Relaxed structures from a DFT study of an O vacancy near the interface of SiO2 on the polar faces of Al0.25Ga0.75N

They can include metastable forms and reference structures, such as a clean host or a free molecule. Learned potentials proposed many of the starting structures, and made any amorphous part.

A periodic cell (Al20Ga59H6N75O72Si33, charge +1, net moment 1 μB), relaxed in r2SCAN:
265
Lattice="11.4786 0 0 -0.4415 11.4701 0 0.8757 -0.6175 24.9292" pbc="T T T"
N 8.486 7.176 0.45
N 2.275 8.836 0.459
N 4.603 11.057 0.578
N 9.386 4.158 0.673
N 6.226 4.898 0.749
N 3.274 5.717 0.72
N 0.146 6.447 0.703
N 5.405 7.929 0.678
N 1.011 3.396 0.841
N 10.734 9.569 0.833
N 7.771 10.314 0.809
N 1.857 0.417 0.859
N 10.352 1.133 0.917
N 7.207 1.902 0.859
N 4.109 2.702 0.959
Ga 8.017 5.413 1.238
Ga 10.274 7.717 1.215
Ga 4.076 9.297 1.215
Ga 6.779 0.08 1.329
Ga 3.722 0.85 1.299
Ga 11.133 4.701 1.333
Ga 1.901 7.03 1.273
Ga 7.206 8.509 1.284
Al 1.027 10.072 1.283
Al 0.571 1.659 1.449
Ga 8.992 2.395 1.393
Ga 2.76 3.978 1.428
Al 4.999 6.174 1.374
Al 9.463 10.855 1.425
Ga 5.892 3.168 1.493
N 8.01 5.46 3.228
N 10.249 7.732 3.198
N 7.134 8.491 3.234
N 4.078 9.233 3.213
N 1.072 9.994 3.199
N 6.749 0.093 3.281
N 3.697 0.861 3.275
N 0.599 1.654 3.314
N 8.947 2.415 3.336
N 11.142 4.701 3.278
N 4.978 6.227 3.273
N 1.945 7.024 3.255
N 9.416 10.803 3.298
N 5.883 3.213 3.405
N 2.777 4.009 3.359
Ga 1.92 0.338 3.868
Ga 10.294 1.136 3.913
Ga 7.183 1.879 3.949
Ga 4.093 2.663 3.929
Ga 1 3.447 3.938
Ga 9.363 4.22 3.91
Al 6.293 4.985 3.905
Al 3.232 5.76 3.904
Ga 0.136 6.492 3.864
Ga 8.488 7.233 3.872
Al 5.398 7.998 3.851
Al 2.353 8.772 3.875
Ga 10.753 9.511 3.855
Ga 7.631 10.279 3.896
Ga 4.547 11.029 3.9
N 1.899 0.354 5.819
N 10.28 1.132 5.85
N 6.29 4.987 5.803
N 3.192 5.776 5.808
N 0.153 6.467 5.843
N 8.489 7.261 5.826
N 5.382 8.044 5.765
N 2.368 8.756 5.806
N 10.739 9.527 5.811
N 7.157 1.85 5.887
N 4.077 2.665 5.869
N 0.956 3.463 5.87
N 9.407 4.23 5.861
N 7.583 10.321 5.853
N 4.563 11.02 5.869
Ga 8.941 2.416 6.441
Ga 2.744 3.974 6.437
Al 11.145 4.716 6.442
Al 1.889 7.005 6.418
Ga 10.265 7.749 6.439
Al 4.106 9.27 6.437
Ga 1.024 10.045 6.446
Ga 9.385 10.803 6.418
Al 6.727 0.1 6.462
Ga 3.667 0.856 6.455
Ga 0.575 1.642 6.451
Ga 5.86 3.196 6.462
Ga 8.046 5.481 6.49
Ga 4.974 6.264 6.479
Ga 7.144 8.519 6.476
N 11.136 4.696 8.332
N 1.884 6.997 8.334
N 6.714 0.124 8.36
N 3.633 0.906 8.409
N 0.599 1.608 8.399
N 8.928 2.409 8.369
N 5.82 3.236 8.423
N 2.766 3.938 8.376
N 7.994 5.467 8.444
N 10.229 7.771 8.393
N 7.103 8.495 8.446
N 4.137 9.245 8.356
N 1.024 10.113 8.438
N 9.377 10.802 8.356
N 5.016 6.266 8.473
Al 4.069 2.69 8.921
Ga 0.08 6.483 8.947
Ga 2.357 8.784 8.932
Al 1.918 0.415 9.002
Ga 10.262 1.129 8.953
Ga 7.159 1.918 9.001
Ga 0.985 3.423 9.014
Ga 9.364 4.193 9.002
Ga 3.228 5.705 9.005
Ga 10.692 9.55 8.995
Ga 7.602 10.301 8.981
Ga 4.515 11.06 9.016
Al 6.278 4.966 9.074
Ga 8.469 7.249 9.1
Al 5.393 8.026 9.126
N 4.024 2.73 10.766
N 10.244 1.155 10.868
N 9.362 4.139 10.92
N 0.121 6.507 10.888
N 2.319 8.749 10.936
N 7.628 10.31 10.903
N 1.927 0.433 10.96
N 7.19 1.926 10.981
N 0.938 3.355 10.963
N 6.267 4.934 11.017
N 3.151 5.749 10.987
N 10.706 9.591 10.986
N 4.486 11.027 10.976
N 8.498 7.241 11.065
N 5.335 8.082 11.105
Al 1.842 6.991 11.203
Ga 1.023 10.098 11.29
Ga 6.717 0.117 11.517
Ga 3.751 0.988 11.547
Al 0.501 1.594 11.532
Al 8.958 2.405 11.537
Ga 5.753 3.103 11.472
Ga 11.129 4.692 11.505
Ga 9.356 10.869 11.492
Ga 2.703 3.913 11.635
Ga 8.07 5.409 11.654
Ga 4.938 6.223 11.69
Ga 10.291 7.765 11.718
Ga 7.188 8.558 11.685
Al 3.982 9.345 11.715
O 4.752 1.722 13.032
O 11.7 1.079 13.171
O 9.271 2.233 13.239
H 2.725 3.789 13.154
H 10.595 7.958 13.208
O 6.913 -0.049 13.293
O 11.093 5.054 13.283
O 3.287 9.602 13.331
O 8.373 5.138 13.445
O 4.987 5.912 13.481
O 7.559 8.963 13.452
O 9.089 11.111 13.662
Si 10.269 1.164 13.908
Si 7.525 10.468 14.019
Si 9.788 5.136 14.191
Si 4.861 1.739 14.662
O 3.167 7.379 14.709
Si 3.348 8.98 14.83
Si 4.19 6.122 14.851
O 9.804 6.653 14.949
O 6.169 2.646 15.004
O 3.172 4.912 15.182
O 3.472 2.319 15.267
O 5.058 0.316 15.372
O 9.982 4.122 15.433
O 4.835 9.222 15.408
O 10.53 1.522 15.46
O 7.076 10.577 15.586
O 1.029 3.303 15.684
Si 2.623 3.558 15.855
O 2.219 9.495 15.908
Si 10.967 2.982 16.042
Si 5.487 10.579 15.99
Si 7.049 3.452 16.094
O 5.262 6.346 16.081
Si 9.457 7.287 16.306
O 9.158 8.821 16.433
O 11.334 10.099 16.836
O 8.057 2.519 16.988
O 6.014 4.087 17.191
Si 1.333 9.505 17.264
O 2.873 3.72 17.427
Si 5.695 5.647 17.478
Si 9.868 9.899 17.484
O 10.606 2.976 17.626
O 9.526 6.403 17.586
O 5.258 10.558 17.564
O 9.353 -0.328 17.841
O 1.166 8.002 17.937
Si 9.085 2.906 18.202
O 7.018 6.327 18.188
O 1.907 10.534 18.383
O 4.465 5.673 18.506
Si 3.233 4.63 18.697
Si 8.48 5.906 18.771
O 8.66 4.32 18.883
O 10.073 9.113 18.876
O 1.985 5.611 19.016
Si 5.622 -0.461 19.103
O 4.744 0.908 19.229
Si 8.687 0.201 19.278
O 8.982 1.782 19.344
Si 1.478 7.118 19.311
O 7.142 -0.095 19.46
Si 1.986 -0.282 19.84
O 3.681 3.513 19.764
O 2.308 1.294 19.929
O 4.637 9.696 19.913
Si 3.802 1.937 20.092
O 8.945 6.657 20.113
O 2.606 7.958 20.098
O 11.611 6.832 20.196
O 11.484 10.903 20.201
Si 10.222 9.918 20.299
O 8.959 10.884 20.496
Si 3.405 9.172 20.829
Si 10.242 7.127 21.003
O 2.424 10.455 20.972
O 10.273 8.711 21.337
O 4.436 1.992 21.563
O 5.793 -0.239 22.102
O 3.703 8.659 22.339
O 10.042 6.407 22.459
Si 5.277 1.174 22.645
O 6.192 8.627 23.146
O 5.346 4.164 23.247
O 1.554 7.31 23.231
O 11.467 4.301 23.274
O 2.753 4.692 23.331
O 6.479 1.924 23.435
O 10.199 1.929 23.358
O 8.774 4.115 23.372
O 7.392 6.254 23.378
O 8.196 -0.569 23.549
O 1.542 0.881 23.479
O 4.683 6.592 23.534
O 8.789 8.328 23.499
Ga 6.013 10.357 23.532
Si 8.953 6.735 23.63
Si 2.685 8.378 23.59
O 10.333 10.367 23.577
O 4.123 0.655 23.74
Ga 7.021 3.722 23.744
Ga 1.2 5.568 23.684
O 1.979 9.858 23.677
Si 10.203 3.47 23.786
Si 4.2 5.063 23.848
Si 6.144 7.229 23.832
Ga 11.274 0.605 23.87
Si 2.705 -0.056 24.025
Si 8.867 9.853 23.965
H 1.921 2.768 24.745
H 11.559 9.05 24.741
H 8.033 1.265 24.762
H 5.074 2.14 24.876

A periodic cell (Al20Ga59H6N75O72Si33, charge +2), relaxed in HSE06:
265
Lattice="11.4786 0 0 -0.4415 11.4701 0 0.8757 -0.6175 24.9292" pbc="T T T"
N 8.475 7.161 0.477
N 2.266 8.822 0.487
N 4.595 11.046 0.594
N 9.379 4.145 0.693
N 3.267 5.701 0.737
N 0.14 6.431 0.724
N 5.396 7.921 0.7
N 6.215 4.883 0.766
N 7.761 10.304 0.834
N 1.853 0.403 0.881
N 10.343 1.122 0.936
N 7.198 1.892 0.876
N 1.007 3.381 0.86
N 10.728 9.556 0.853
N 4.105 2.685 0.973
Ga 10.27 7.704 1.228
Ga 4.068 9.288 1.23
Ga 6.77 0.072 1.344
Ga 3.717 0.838 1.317
Ga 11.128 4.685 1.347
Ga 8.006 5.397 1.251
Ga 1.896 7.014 1.289
Ga 7.197 8.499 1.297
Al 1.019 10.06 1.305
Ga 8.983 2.382 1.408
Ga 2.757 3.961 1.44
Al 4.991 6.161 1.387
Al 9.457 10.844 1.439
Al 0.564 1.645 1.464
Ga 5.882 3.157 1.511
N 8.006 5.449 3.24
N 10.247 7.72 3.21
N 7.129 8.483 3.244
N 4.073 9.226 3.224
N 1.069 9.984 3.217
N 6.743 0.087 3.296
N 3.695 0.854 3.291
N 0.597 1.644 3.329
N 11.141 4.689 3.291
N 4.974 6.216 3.288
N 1.942 7.011 3.269
N 9.412 10.793 3.312
N 8.942 2.404 3.352
N 5.879 3.203 3.422
N 2.777 3.996 3.372
Ga 1.921 0.33 3.875
Ga 10.293 1.124 3.915
Ga 4.091 2.654 3.941
Ga 1 3.438 3.944
Ga 9.363 4.21 3.911
Al 6.29 4.974 3.913
Al 3.228 5.747 3.91
Ga 0.133 6.481 3.867
Ga 8.483 7.225 3.871
Al 5.394 7.991 3.85
Al 2.352 8.758 3.882
Ga 10.748 9.499 3.857
Ga 7.624 10.272 3.897
Ga 4.542 11.021 3.907
Ga 7.178 1.87 3.961
N 1.907 0.35 5.829
N 6.291 4.976 5.816
N 3.189 5.759 5.818
N 0.152 6.459 5.847
N 8.489 7.26 5.823
N 5.383 8.041 5.762
N 2.368 8.746 5.814
N 10.737 9.52 5.814
N 10.284 1.124 5.854
N 7.154 1.846 5.907
N 4.081 2.655 5.887
N 0.965 3.454 5.88
N 9.413 4.223 5.862
N 7.581 10.317 5.855
N 4.561 11.017 5.874
Ga 0.58 1.635 6.447
Ga 8.948 2.41 6.427
Ga 2.75 3.958 6.45
Al 11.152 4.706 6.438
Al 1.888 6.993 6.413
Ga 10.266 7.742 6.429
Al 4.109 9.266 6.428
Ga 1.022 10.041 6.433
Ga 9.383 10.795 6.41
Al 6.724 0.089 6.46
Ga 3.672 0.849 6.466
Ga 5.856 3.19 6.472
Ga 8.056 5.481 6.471
Ga 4.97 6.265 6.454
Ga 7.144 8.517 6.465
N 11.148 4.684 8.332
N 1.886 6.982 8.334
N 4.141 9.247 8.345
N 6.709 0.112 8.363
N 3.645 0.898 8.429
N 0.609 1.605 8.399
N 8.941 2.408 8.356
N 2.783 3.915 8.402
N 8.015 5.477 8.423
N 5.011 6.276 8.442
N 10.234 7.765 8.383
N 7.107 8.497 8.438
N 1.022 10.11 8.423
N 9.373 10.796 8.353
N 5.824 3.238 8.464
Ga 10.273 1.123 8.926
Ga 0.076 6.474 8.929
Ga 2.36 8.782 8.89
Al 1.924 0.406 8.988
Ga 7.186 1.895 8.958
Al 4.071 2.667 8.963
Ga 0.994 3.414 9.018
Ga 9.372 4.192 8.979
Al 6.295 5.013 9.011
Ga 3.238 5.695 8.982
Ga 10.693 9.544 8.969
Ga 7.6 10.298 8.976
Ga 4.517 11.044 9.031
Ga 8.476 7.26 9.084
Al 5.396 8.027 9.098
N 10.256 1.151 10.837
N 1.938 0.416 10.939
N 7.214 1.921 10.948
N 4.08 2.688 10.859
N 9.369 4.147 10.899
N 0.123 6.497 10.877
N 2.312 8.744 10.871
N 7.619 10.325 10.91
N 0.962 3.347 10.979
N 6.29 5.017 10.95
N 3.157 5.737 10.963
N 10.706 9.586 10.96
N 4.49 10.992 11.008
Al 1.847 6.988 11.129
N 8.502 7.269 11.054
N 5.34 8.075 11.068
Ga 5.858 3.201 11.213
Ga 1.02 10.084 11.238
Ga 9.365 10.866 11.448
Ga 6.711 0.124 11.528
Al 0.513 1.573 11.499
Al 8.982 2.405 11.497
Ga 11.137 4.687 11.499
Ga 3.738 0.927 11.591
Ga 2.722 3.918 11.647
Ga 8.092 5.439 11.613
Ga 4.926 6.247 11.657
Ga 10.303 7.769 11.696
Ga 7.174 8.571 11.669
Al 3.966 9.278 11.689
O 11.708 1 13.118
O 9.302 2.218 13.191
H 2.782 3.821 13.181
H 10.578 7.96 13.199
O 6.928 0.102 13.324
O 4.418 1.266 13.319
O 11.042 5.047 13.275
O 3.212 9.234 13.298
O 8.321 5.168 13.41
O 4.863 6.008 13.452
O 7.399 9.028 13.46
O 9.068 11.093 13.641
Si 10.281 1.129 13.845
Si 7.486 10.532 14.004
Si 9.727 5.136 14.158
Si 4.745 1.969 14.671
O 6.004 3.048 14.785
Si 4.359 6.138 14.949
O 9.768 6.639 14.94
Si 3.372 9.11 14.898
O 4.472 10.252 15.23
O 3.119 5.109 15.264
O 3.847 7.631 15.292
O 10.558 1.514 15.381
O 3.421 2.486 15.392
O 9.847 4.1 15.393
O 0.933 3.443 15.527
O 7.077 10.659 15.596
Si 10.911 3 15.932
Si 2.49 3.739 15.853
O 2.084 9.389 15.871
O 5.663 1.142 16.022
O 5.587 5.884 16.008
Si 5.577 10.921 16.141
Si 6.545 2.656 16.29
Si 9.384 7.252 16.291
O 9.086 8.78 16.433
O 8.024 2.374 16.826
O 11.279 10.016 16.886
Si 1.282 9.417 17.278
O 5.916 3.679 17.353
O 2.557 3.778 17.442
O 10.565 2.9 17.514
Si 5.713 5.305 17.504
Si 9.807 9.822 17.504
O 9.383 6.358 17.556
O 5.331 10.495 17.638
O 9.293 -0.405 17.85
O 1.137 7.932 17.984
Si 9.057 2.798 18.08
O 4.38 5.537 18.346
O 6.936 6.025 18.296
O 1.915 10.459 18.351
Si 3.131 4.57 18.706
O 8.662 4.184 18.785
Si 8.453 5.762 18.783
O 9.974 9.034 18.893
O 8.922 1.718 19.246
O 1.978 5.58 19.18
Si 5.199 10.926 19.203
Si 8.684 0.135 19.299
O 4.751 0.817 19.258
Si 1.452 7.088 19.381
O 7.153 -0.171 19.556
O 3.672 3.406 19.667
Si 1.995 -0.37 19.814
O 2.292 1.212 19.891
O 4.66 9.597 19.957
Si 3.78 1.855 20.088
O 8.942 6.494 20.116
O 2.584 7.935 20.136
O 11.578 6.818 20.244
O 11.514 10.741 20.174
Si 10.199 9.841 20.303
O 9.015 10.897 20.513
Si 3.404 9.12 20.873
Si 10.19 7.055 21.027
O 2.459 10.428 20.957
O 10.159 8.641 21.341
O 4.401 1.96 21.556
O 5.771 -0.249 22.122
O 3.688 8.628 22.38
O 9.998 6.37 22.489
Si 5.248 1.163 22.657
O 5.34 4.17 23.249
O 6.177 8.614 23.168
O 11.452 4.295 23.296
O 2.751 4.682 23.349
O 1.542 7.295 23.269
O 6.444 1.922 23.437
O 10.199 1.921 23.377
O 8.76 4.094 23.401
O 7.373 6.24 23.408
O 1.529 0.859 23.51
O 8.77 8.308 23.542
Ga 6.004 10.345 23.549
O 4.669 6.586 23.567
Si 2.671 8.359 23.631
O 10.319 10.348 23.607
O 7.745 10.881 23.571
Ga 1.197 5.548 23.708
Si 8.93 6.717 23.667
O 1.977 9.844 23.701
O 4.103 0.647 23.753
Si 10.194 3.459 23.807
Ga 7.004 3.712 23.759
Ga 11.26 0.588 23.89
Si 4.195 5.055 23.867
Si 6.132 7.219 23.858
Si 8.855 9.835 23.995
Si 2.694 -0.071 24.052
H 8.026 1.255 24.782
H 1.915 2.744 24.766
H 11.555 9.046 24.764
H 5.075 2.117 24.892

A periodic cell (Al20Ga59H6N75O72Si33, charge +2), relaxed in HSE06:
265
Lattice="11.4786 0 0 -0.4415 11.4701 0 0.8757 -0.6175 24.9292" pbc="T T T"
N 8.465 7.178 0.466
N 2.247 8.844 0.484
N 4.581 11.057 0.583
N 9.364 4.157 0.686
N 3.256 5.718 0.72
N 0.128 6.445 0.714
N 5.385 7.931 0.688
N 6.201 4.893 0.753
N 10.712 9.569 0.849
N 7.749 10.307 0.812
N 1.837 0.415 0.877
N 10.327 1.132 0.93
N 7.183 1.902 0.866
N 0.992 3.395 0.854
N 4.089 2.696 0.96
Ga 7.991 5.41 1.241
Ga 10.257 7.716 1.224
Ga 4.055 9.299 1.222
Ga 6.759 0.079 1.329
Ga 3.702 0.849 1.31
Ga 11.113 4.698 1.341
Ga 1.883 7.029 1.281
Ga 7.185 8.508 1.29
Al 1 10.076 1.309
Ga 8.968 2.393 1.403
Ga 2.743 3.975 1.427
Al 4.978 6.173 1.378
Al 9.439 10.854 1.433
Al 0.548 1.658 1.461
Ga 5.867 3.166 1.501
N 7.99 5.46 3.231
N 10.232 7.731 3.203
N 7.115 8.493 3.236
N 4.057 9.237 3.215
N 1.051 9.997 3.218
N 6.728 0.096 3.283
N 3.678 0.865 3.284
N 0.58 1.656 3.324
N 8.927 2.415 3.346
N 11.126 4.702 3.284
N 4.957 6.227 3.279
N 1.926 7.023 3.261
N 9.394 10.803 3.305
N 5.863 3.212 3.412
N 2.76 4.008 3.361
Al 5.378 8.002 3.843
Ga 1.904 0.343 3.875
Ga 10.277 1.134 3.913
Ga 4.073 2.666 3.933
Ga 0.984 3.45 3.939
Ga 9.348 4.221 3.906
Al 6.275 4.983 3.905
Al 3.21 5.758 3.905
Ga 0.117 6.492 3.865
Ga 8.469 7.235 3.866
Al 2.336 8.77 3.878
Ga 10.73 9.509 3.856
Ga 7.608 10.282 3.893
Ga 4.528 11.033 3.898
Ga 7.162 1.879 3.952
N 1.887 0.361 5.829
N 6.274 4.984 5.809
N 3.167 5.769 5.813
N 0.133 6.47 5.844
N 8.474 7.269 5.817
N 5.367 8.053 5.754
N 2.349 8.756 5.809
N 10.718 9.527 5.812
N 10.269 1.132 5.852
N 7.138 1.854 5.896
N 4.06 2.667 5.878
N 0.946 3.466 5.875
N 9.398 4.232 5.856
N 7.566 10.327 5.851
N 4.545 11.029 5.865
Ga 8.931 2.419 6.422
Ga 2.729 3.966 6.45
Al 11.136 4.719 6.44
Ga 4.951 6.275 6.441
Al 1.866 7.004 6.413
Ga 10.248 7.75 6.434
Al 4.09 9.278 6.418
Ga 1.002 10.051 6.432
Ga 9.367 10.804 6.413
Al 6.708 0.099 6.456
Ga 3.656 0.859 6.46
Ga 0.562 1.65 6.452
Ga 5.837 3.196 6.462
Ga 8.041 5.49 6.465
Ga 7.131 8.525 6.46
N 8.925 2.414 8.349
N 11.131 4.699 8.335
N 1.858 6.996 8.337
N 4.12 9.263 8.332
N 6.695 0.122 8.358
N 3.628 0.907 8.422
N 0.591 1.623 8.407
N 2.756 3.921 8.405
N 7.999 5.481 8.414
N 4.988 6.287 8.424
N 10.212 7.77 8.39
N 7.096 8.504 8.432
N 0.999 10.119 8.421
N 9.36 10.802 8.355
N 5.803 3.239 8.451
Ga 10.254 1.131 8.929
Ga 2.341 8.797 8.889
Al 1.906 0.415 8.983
Ga 7.172 1.904 8.959
Al 4.05 2.674 8.959
Ga 0.964 3.434 9.042
Ga 9.358 4.196 8.979
Al 6.271 5.016 8.982
Ga 3.213 5.706 8.967
Ga 11.529 6.483 8.954
Ga 10.675 9.546 8.983
Ga 7.585 10.306 8.974
Ga 4.502 11.056 9.027
Ga 8.455 7.259 9.094
Al 5.378 8.044 9.075
N 10.237 1.156 10.839
N 1.925 0.427 10.926
N 4.059 2.694 10.858
N 9.354 4.146 10.891
N 6.254 5.02 10.902
N 3.129 5.746 10.944
N 11.578 6.516 10.912
N 2.296 8.76 10.87
N 7.606 10.331 10.908
N 7.202 1.932 10.953
N 0.918 3.377 11.019
N 5.32 8.1 11.03
N 10.688 9.578 10.978
N 4.48 11.008 11.003
Al 1.828 7.004 11.123
N 8.472 7.252 11.072
Ga 5.84 3.21 11.202
Ga 0.998 10.097 11.245
Ga 9.353 10.869 11.449
Ga 6.702 0.134 11.53
Al 0.496 1.578 11.492
Al 8.971 2.414 11.523
Ga 3.72 0.933 11.591
Ga 2.702 3.931 11.64
Ga 11.08 4.724 11.571
Ga 8.044 5.411 11.597
Ga 4.909 6.269 11.577
Ga 7.15 8.574 11.659
Al 3.952 9.295 11.677
Ga 10.265 7.763 11.757
O 11.73 0.943 13.096
O 9.352 2.194 13.206
H 2.774 3.821 13.172
O 6.94 0.128 13.327
O 4.383 1.244 13.334
O 8.129 4.866 13.343
O 10.78 5.25 13.305
H 10.437 7.979 13.277
O 3.207 9.277 13.292
O 4.887 6.117 13.371
O 7.357 9.042 13.441
O 9.074 11.081 13.661
Si 10.323 1.098 13.856
Si 7.483 10.536 13.998
Si 9.464 5.077 14.201
Si 4.78 1.957 14.66
O 6.111 2.956 14.711
Si 4.361 6.219 14.85
Si 3.349 9.153 14.894
O 3.119 5.19 15.105
O 9.034 6.414 15.112
O 3.879 7.689 15.282
O 4.432 10.303 15.258
O 10.681 1.506 15.374
O 3.505 2.578 15.39
O 9.843 4.013 15.372
O 1.009 3.507 15.638
O 7.076 10.644 15.59
Si 2.582 3.848 15.83
Si 10.974 3.002 15.934
O 5.618 5.931 15.87
O 2.051 9.379 15.857
O 5.687 1.136 16.046
Si 6.676 2.576 16.208
Si 5.587 10.906 16.153
Si 8.878 6.865 16.595
O 8.106 2.197 16.825
O 8.79 8.438 16.788
O 11.15 9.678 16.776
O 6.19 3.743 17.199
Si 1.208 9.312 17.243
Si 5.995 5.348 17.29
O 2.869 4.058 17.378
O 10.616 2.88 17.518
O 7.537 6.098 17.644
O 9.912 6.15 17.625
Si 9.745 9.519 17.559
O 5.384 10.456 17.65
O 8.862 10.829 17.9
O 1.268 7.847 17.994
Si 9.125 2.647 18.076
O 1.729 10.447 18.299
O 4.886 5.563 18.422
Si 3.505 4.682 18.701
Si 8.884 5.599 18.749
O 8.655 4.033 18.811
O 10.167 8.93 18.994
O 4.827 0.798 19.236
O 9.069 1.552 19.228
Si 5.254 10.897 19.212
Si 8.746 -0.024 19.322
O 2.401 5.689 19.268
Si 1.584 7.071 19.414
O 7.199 -0.21 19.595
O 3.917 3.399 19.565
O 2.345 1.269 19.736
Si 1.984 -0.312 19.761
Si 3.849 1.853 20.021
O 4.691 9.581 19.969
O 9.092 6.384 20.115
O 11.714 6.632 20.245
O 2.528 8.056 20.24
O 11.531 10.84 20.274
Si 10.323 9.792 20.37
O 9.028 10.718 20.56
Si 3.419 9.214 20.91
O 2.523 10.559 20.893
Si 10.351 6.985 21.045
O 10.413 8.565 21.386
O 4.359 1.942 21.533
O 5.76 -0.242 22.108
O 3.694 8.736 22.425
O 10.038 6.342 22.507
Si 5.22 1.165 22.641
O 5.341 4.202 23.224
O 6.201 8.626 23.156
O 11.46 4.281 23.298
O 2.75 4.696 23.33
O 1.558 7.299 23.251
O 6.409 1.935 23.42
O 10.178 1.927 23.37
O 8.75 4.095 23.387
O 7.383 6.26 23.394
O 1.515 0.89 23.514
O 4.666 6.612 23.546
O 8.802 8.323 23.487
Ga 5.989 10.355 23.539
O 8.173 -0.577 23.562
Si 2.65 8.393 23.637
O 10.307 10.368 23.584
O 4.085 0.639 23.741
Ga 6.994 3.718 23.746
Ga 1.195 5.553 23.703
Si 8.941 6.734 23.651
O 1.914 9.861 23.697
Si 10.184 3.465 23.802
Si 4.192 5.079 23.849
Si 6.134 7.232 23.844
Ga 11.246 0.603 23.883
Si 2.667 -0.059 24.049
Si 8.846 9.846 23.972
H 8.019 1.263 24.772
H 1.894 2.751 24.76
H 11.542 9.062 24.76
H 5.064 2.123 24.879
